formula & space group & method & transparency bandwidth above the lowest plasmon energy [eV] & energy width of the hyperbolic regime [eV] & chroma C* & L* value & a* & b* component in CIE L*a*b* color space \\
\hline
Zn2F5 & Immm, No. 71 & r2SCAN+rVV10 & 0.48 & 0.00 & 53 & 60 & 4 & 53 \\
BaSrNb2O6 & Fm-3m, No. 225 & DFT (r2SCAN) & 0.55 & 0.00 & 81 & 59 & 60 & 54 \\